Simulation summary

compound & symmetry & functional & ρ_calc [g/cm3] & energy relative to competing phases [meV/atom] & electronic DOS g(E_F) [per eV per atom] \\
\hline
NdPdSn & P-62m & DFT (r2SCAN) & 8.87 & -73 & 0.32 \\